Computed values

r²SCAN+U predicts that Sr2NiIrO6 (space group C2/m, no. 12) has a volume of 12 Å³/atom.
DFT (r2SCAN) gives Ru3Au5 (space group Pmmn, no. 59) a volume of 16 Å³/atom.